When the etch step (*O)SiF3 + H2O(g) → *OH + SiF3(OH)(g) (H2O breaking the last Si-O back bond; once the site has reacted with 2 HF) on (101) α-cristobalite SiO2 bearing 4.9 NH2 groups per nm² (1.63 nm² surface cell) is calculated with HSE06-D3(BJ)//r²SCAN+rVV10 (remark: the surface is metastable, as it has a lower form), the lowest unoccupied orbital energy ε_LUMO of the slab relative to E_vac (post-step, any volatile product removed) is -0.73 eV.
We ran HSE06-D3(BJ)//r²SCAN+rVV10 on the etch step (*Ge)SiI3 + HF(g) → *GeH + SiI3F(g) (HF breaking the last Si-Ge back bond) on Ge(111), with one H on each top Ge atom (1.25 nm² cell) (remark: its k-points omit Γ, so the gap may be too wide) and found that its lowest unoccupied orbital energy ε_LUMO of the slab relative to E_vac (post-step, any volatile product removed) is -3.05 eV.
We ran HSE06-D3(BJ)//r²SCAN+rVV10 on the etch step *Al + *OH + HCl(g) → *Al-Cl + H2O(g) (HCl turning OH into H2O; once the site has reacted with 1 HCl) on bare amorphous Al2O3 (at a site with one Al that starts bonded to O at 1.78, O at 1.79, O at 1.86, O at 1.89 and O at 1.90 Å, 1.11 nm² cell) (remark: one patch of a glass that a learned potential made) and found that its lowest unoccupied orbital energy ε_LUMO of the slab relative to E_vac (post-step, any volatile product removed) is -3.09 eV.
We ran HSE06-D3(BJ)//r²SCAN+rVV10 on the etch step (*Si)GeCl3 + HF(g) + H2O(g) → *SiH + GeCl3F(g) + H2O(g) (HF breaking the last Ge-Si back bond, with H2O as the proton's relay) on Si(111), with one H on each top Si atom (1.15 nm² cell) (remark: its k-points omit Γ, so the gap may be too wide) and found that its lowest unoccupied orbital energy ε_LUMO of the slab relative to E_vac (post-step, any volatile product removed) is -3.45 eV.
We ran HSE06-D3(BJ)//r²SCAN+rVV10 on the reaction H* + H* → H2(g) (recombinative desorption) at two bonded surface atoms (Al-H and As-H) on otherwise clean AlAs(110) (1.36 nm² cell) (remark: its k-points omit Γ, so the gap may be too wide) and found that its lowest unoccupied eigenvalue of the final-state slab (E_vac = 0, any gas-phase product removed) is -3.79 eV.
When the reaction N-H* + InMe3 → N-InMe2* + CH4 (first ligand exchange) on (10-10)-oriented GaN functionalized with a single NH2 at every surface Ga site and a single H at every surface N site (0.99 nm² supercell) is calculated with HSE06-D3(BJ)//r²SCAN+rVV10, the lowest unoccupied eigenvalue of the final-state slab (E_vac = 0, any gas-phase product removed) is -2.75 eV.
When the reaction Si-N-H* + Ti(NMe2)4 → Si-N-Ti(NMe2)3* + HNMe2 (next cycle's ligand exchange; following N-H* + SiCl4 → N-SiCl3* + HCl and then N-SiCl3* + NH3 → N-SiCl2(NH2)* + HCl and then N-SiCl2(NH2)* + NH3 → N-SiCl(NH2)2* + HCl and then N-SiCl(NH2)2* + NH3 → N-Si(NH2)3* + HCl; the grafted Si is bonded to one NH of the surface) on β-Si3N4(0001) with 6.0 NH2 and 6.0 NH per nm² (1.50 nm² cell) is calculated with HSE06-D3(BJ)//r²SCAN+rVV10, the lowest unoccupied eigenvalue of the final-state slab (E_vac = 0, any gas-phase product removed) is -0.89 eV.